Simulation summary

Within RPBE+D3, germanium diselenide (space group P-3m1) is found to have a density of states within about 0.2 eV of the Fermi level of 0.235 states/eV per atom and a mean Fermi velocity of 3.160 10⁵ m/s. Within LDA, Bi2SbGaTe6 (space group Cm) (remark: doubtful) is found to have a density of states within about 0.2 eV of the Fermi level of 0.162 states/eV per atom.